DFT results

r²SCAN run on an O vacancy near the interface of SiO2 on Si0.75Ge0.25(110) strained to Si, 0.1 Å into the Si0.75Ge0.25 from interface 1, total charge 0, reaction: Si-Si + H2 → Si-H + H-Si (remark: one path at one site in one model; not checked against measurements) finished: forward reaction barrier = 2.20 eV, reverse reaction barrier = 2.42 eV, reaction energy (negative = exothermic) = -0.22 eV
HSE06 on r²SCAN geometries run on amorphous Ga-Zn oxide (Ga:Zn = 5:1), Ga atom (bonded to 4 O at 1.82 to 1.96 Å), defect-free, quenched sample 6 (remark: such values missed their lab check; a learned potential made the glass) finished: ⁷¹Ga quadrupole coupling constant (C_Q) = -34.2 MHz
r²SCAN on r²SCAN+rVV10 geometries run on hydroxylated β-Ga2O3(010) surface with 5.8 terminal and 5.8 bridging OH groups per nm², surface Ga atom (bonded to 5 O, and to O of the adsorbate; 1.8 Å below the adsorbate-free surface's top heavy atom) beside reacted acetylacetone (enol) (split into C5H7O2 (on Ga) and H (on O)), adsorbed at a surface density of 0.73 × 10¹⁴ per cm² (remark: other products may be lower) finished: Bader atomic charge q(Ga) in the electronic ground state = 2.01 e, Q_Bader of Ga (final state, incl. core-hole charge) = 2.44 e
rev-vdW-DF2 run on reaction SiH3Cl* → SiH3* + Cl* on Si-terminated IrSi(011) (axes b < a < c) precovered with 2.5 CH2CHCH2 per nm², in-plane cell area 1.57 nm² (remark: this method missed its lab check on clean surfaces' barriers; the saddle has no imaginary mode on a rigid slab; the layer rearranges into a higher form than its reference, and a lower one may exist; the saddle is mainly another motion than the bond's breaking; further bonds break past the saddle) finished: activation energy from the adsorbed reactant = 0.61 eV, reverse activation energy relative to the separately adsorbed products = 2.10 eV, transition-state level on the energy profile, with the gas-phase reactant as zero = 0.30 eV
transition-state theory with Eckart tunneling on PBE0-D3(BJ)//ωB97X-D3(BJ) run on gas-phase conversion of Zr(OH)3Cl to Zr(OH)4 via protonolysis by H2O with release of HCl (remark: the same calculation in ωB97M-V missed its lab check on rates) finished: log₁₀ of the rate coefficient in cm³ molecule⁻¹ s⁻¹ at 100 °C in the high-pressure limit = -16.3, log₁₀ of the rate coefficient in cm³ molecule⁻¹ s⁻¹ at 200 °C in the high-pressure limit = -15.6, log₁₀ of the rate coefficient in cm³ molecule⁻¹ s⁻¹ at 300 °C in the high-pressure limit = -15.2, log₁₀ of the rate coefficient in cm³ molecule⁻¹ s⁻¹ at 400 °C in the high-pressure limit = -14.8
HSE06 ΔSCF on r²SCAN+rVV10 geometries run on amorphous HfO2 with 6.7 F per nm², In atom (bonded to 3 C, and to O of the surface) of intact adsorbed InMe3, coverage 0.84 per nm² (remark: its lab check passed, but had no case like this; one small patch, and a learned potential made the glass; the surface is metastable, as it has a lower form; its calibration, in a metal, may not carry over) finished: In 3d5/2 BE (vs. E_vac of the adsorbate-free surface, one-point calibration to experiment) = 450.00 eV
r²SCAN+rVV10 on rev-vdW-DF2 geometries run on diamond(111), with one H on each top C atom, ordered monolayer of the alkene C20H40 (C-H* + R-CH=CH2 → C-CH2CH2R*, R = octadecyl) (remark: not checked against measurements; a small difference, which magnifies errors) finished: differential reaction energy per molecule from 3.65 to 4.56 molecules/nm² (negative = favorable) = -2.8 eV, differential reaction energy per molecule from 4.56 to 5.21 molecules/nm² (negative = favorable) = -1.6 eV
transition-state theory on HSE06-D3(BJ)//r²SCAN+rVV10 run on bare InP(110), reaction As (adatom) + P (top layer) → As (top layer) + P (adatom) (an adatom's exchange into the top layer), A = 1.47 nm² per surface cell (remark: not checked against measurements) finished: log10 of the rate coefficient for crossing the barrier, in s⁻¹, at 400 °C = 7.7, log10 of the rate coefficient for crossing the barrier, in s⁻¹, at 550 °C = 8.6, log10 of the rate coefficient for crossing the barrier, in s⁻¹, at 700 °C = 9.3
r²SCAN run on amorphous gallium-zinc oxide (1:1 Ga:Zn), O atom (bonded to 1 Ga and 3 Zn at 1.89 to 2.02 Å), pristine, quenched model 8 (remark: such values missed their lab check; a learned potential made the glass) finished: ¹⁷O C_Q = -2.62 MHz, EFG asymmetry parameter η = 0.48
r²SCAN run on Si on Hf's site near the interface of monoclinic HfO2(001) on amorphous SiO2, m-HfO2, 1.3 Å from interface 1, 7×O coordination (remark: one site in one model; the same calculation in HSE06 missed its lab check) finished: E(0/-2) − E_v, m-HfO2 = 4.35 eV
DD-r²SCAN run on anatase (TiO2), titanium vacancy defect (VTi), total magnetic moment 2 μB for q = 0 and 1 μB for q = -1, metastable configuration at q = -1 (remark: one charge is never the lowest (negative U); the host also self-traps holes; such values missed their lab check) finished: classical (Franck-Condon) emission energy for radiative hole capture at charge -1 = 0.70 eV
detailed balance with unit sticking on RPBE//rev-vdW-DF2 run on SiH3Br adsorbed on the (131) surface of C54-phase TiSi2 with mixed Si/Ti termination (lattice parameters a < b < c) (remark: the same calculation in rev-vdW-DF2 missed its lab check on binding energies; some starts fell apart, so it may be short-lived) finished: log10 of the rate constant for desorption in s⁻¹ at 200 °C = 8.7, log10 of the rate constant for desorption in s⁻¹ at 300 °C = 10.0, log10 of the rate constant for desorption in s⁻¹ at 400 °C = 10.9
DD-r²SCAN run on diamond cubic Si (Fd-3m), In on Si's site next to interstitial O, net spin 0 μB at charge +1 and 1 μB at charge 0 (remark: such values missed their lab check) finished: E_em^vert (e⁻ capture, initial q = +1) = 0.80 eV, vertical hole photoionization energy of the defect in charge state +1 = 0.35 eV
ωB97M-V//r²SCAN+rVV10 run on HBr(ads) on bare monoclinic-phase WO3(001), coverage 0.92 per nm², reacted: split into Br (on W) and H (on O), 1 Br-H bond opened (remark: not checked against measurements; other products may be lower) finished: reactive chemisorption energy, gas-phase reference (negative = exothermic) = -0.47 eV
r²SCAN run on amorphous indium-zinc oxide (1:3 In:Zn), O atom (bonded to 1 In and 3 Zn; 3.39 Å from the defect) at interstitial H (charge +1; as a hydroxyl; nearest metals Zn at 2.3 Å, Zn at 2.4 Å, In at 2.7 Å, Zn at 2.9 Å and Zn at 3.2 Å) (remark: such values missed their lab check; a learned potential made the glass; includes a lasting rearrangement of the glass) finished: ¹⁷O C_Q = 2.36 MHz, EFG asymmetry parameter η = 0.40
r²SCAN run on hafnium boride (HfB2) (P6/mmm), one extra Re atom, on a B site, having kicked out the B atom finished: magnetic moment on the Re atom = 0 Bohr magnetons, relaxation volume = 32.3 Å^3, shortest Re-B interatomic distance = 2.01 Å